{"compound": "ordered NiGe0.5Si0.5", "space_group": "#26", "method": "MACE-MPA-0 (machine-learned potential)", "average volume per atom [Å3/atom]": 13}
{"compound": "Ca2H3AsO6", "space_group": "#189", "method": "SevenNet-0 (machine-learned potential)", "remark": "without LO-TO splitting", "ω_max(Γ) [cm^-1]": 3759}
{"compound": "intermetallic NbAu", "space_group": "#123", "method": "rSCAN", "computed E_gap [eV]": 0.0}
{"compound": "lead cadmium sulfide PbCdS2", "space_group": "#160", "system": "on the lattice of PbCdSe2", "method": "LDA", "computed E_gap [eV]": 1.3}
{"compound": "Sn2Pb3Si3", "space_group": "Pm", "system": "-2.4% biaxial strain in the (001) plane", "method": "SCAN", "electronic DOS in a window of about ±0.2 eV centered on the Fermi energy [states/eV per atom]": 0.399}
{"compound": "wurtzite AlP", "space_group": "P63mc", "method": "MACE-MPA-0 (machine-learned potential)", "average volume per atom [Å3/atom]": 21}
{"compound": "HfSi5N8", "space_group": "#216", "method": "HSE06@PBE", "computed smallest direct gap [eV]": 4.744}
{"compound": "ordered W0.5Mo0.5N", "space_group": "#26", "system": "+1.5% biaxial strain in the (100) plane", "method": "PBE", "electronic DOS in a window of about ±0.2 eV centered on the Fermi energy [states/eV per atom]": 0.413}
{"compound": "molybdenum rhenium sulfide MoReS4", "system": "atomically thin sheet, -0.8% biaxial strain in its plane", "method": "PBE", "electronic DOS in a window of about ±0.2 eV centered on the Fermi energy [states/eV per atom]": 0.521, "E_strain [meV/atom]": 1.090, "avg. in-plane σ_2D (tension > 0) [N/m]": -0.868}
{"compound": "ordered Ga0.5Al0.5As", "space_group": "#156", "system": "-1.5% biaxial strain in the (0001) plane", "method": "PBEsol", "lattice parameter a [Å]": 3.951, "cell length c [Å]": 19.94, "D_calc [g/cm³]": 4.556, "nearest-neighbor distance averaged over all atoms [Å]": 2.437, "distance from arsenic to the closest atom in its first coordination shell [Å]": 2.433, "maximum distance from As to its first-shell neighbors [Å]": 2.467}
{"compound": "zirconium aluminum carbide Zr3Al3C5", "space_group": "#194", "system": "+2% biaxial strain in the (0001) plane", "method": "r2SCAN", "electronic DOS in a window of about ±0.4 eV centered on the Fermi energy [states/eV per atom]": 0.090, "E_strain [meV/atom]": 14.60, "average in-plane stress (σ_xx + σ_yy)/2 (tensile > 0) [GPa]": 9.241}
{"compound": "Be5ZnO6", "space_group": "Cm", "method": "HSEsol", "computed smallest direct gap [eV]": 6.511}